First-principles data

According to r2SCAN meta-GGA, S on a lattice site (SGe) in diamond-cubic Ge (q = +2) has a separation between the sulfur atom and each of its 4 nearest germanium atoms of 2.54 Å and a S–Ge stretching force constant for the 4 nearest Ge neighbors of 1.1 eV/Å².